DFT results

[r2SCAN+U] rhombohedral CaNiF6 [#148]: volume = 13 Å³/atom
[r²SCAN] GdTa5Os4 [P4/m]: largest atomic moment = 7.03 μB, magnetisation = 0.00 T, size of the spin polarisation at Fermi level = 0.0 %, lead of parallel spins over the best other order = -1 meV per magnetic atom
[HSE] tetragonal TbNbO4 [#141] (remark: 4f levels left out): computed least direct gap = 5.79 eV
[GGA-PBE] Lu3GeN [Pm-3m]: density = 10.50 g/cm³, energy above competing phases = 191 meV/atom, cohesive energy = 5.23 eV/atom, states at Fermi level = 0.58 per eV per atom
[r²SCAN] trigonal WReOs2B2 [#156]: density = 18.04 g/cm³, energy above competing phases = 95 meV/atom, cohesive energy = 7.53 eV/atom, states at Fermi level = 0.35 per eV per atom
[r2SCAN+rVV10] trigonal BaCa2P2 [#164]: net moment = 0.0 μB/atom
[GW (G0W0@r2SCAN)] tetragonal MgZn2BeTe4 [#82], start: r²SCAN: computed band gap = 3.3 eV
[r²SCAN] LiFeO2 [Fd-3m]: density = 4.35 g/cm³, cohesive energy = 4.85 eV/atom; vs observed: LiFeO2 (cubic, Fm-3m): density = 4.368 g/cm³ (single crystal)
[r²SCAN] tetragonal Sc2ZrAl [#139]: volume = 21 Å³/atom
[r2SCANh] Lu2MgTiO6 [Cm]: computed least direct gap = 3.15 eV, density = 7.11 g/cm³, energy above competing phases = 29 meV/atom
[GGA-PBE] RbSbCl6 [R-3]: volume = 34 Å³/atom
[r²SCAN] cubic ZrNi4Sn [#216]: energy of formation = -0.4 eV/atom
[HSE] tetragonal ZrSiTe [#129]: computed band gap = 0.0 eV
[GGA-PBE] monoclinic LuCu5S4 [#11]: energy of formation = -0.6 eV/atom
[r2SCAN+U] orthorhombic Co3OF4 [#63]: energy of formation = -2.0 eV/atom
[r²SCAN] TaCoNi [Imma]: density = 13.09 g/cm³